DFT results

GaAl7N8 (Cm), interstitial Cr, an ordered alloy / DD-RSH-CAM / distance from the Cr atom to its nearest neighbour, N (charge +3) 2.01 Å / distance from the Cr atom to its nearest neighbour, N (charge +2) 2.03 Å / distance from the Cr atom to its nearest neighbour, N (charge +1) 2.12 Å / distance from the Cr atom to its nearest neighbour, N (charge 0) 1.96 Å
YAl<sub>3</sub>N<sub>4</sub> (Cm), chromium substituting for yttrium, an ordered alloy / r2SCAN meta-GGA / distance from the Cr atom to its nearest neighbour, N (charge -1) 2.04 Å / displacement of the Cr atom from the lattice site (charge -1) 0.10 Å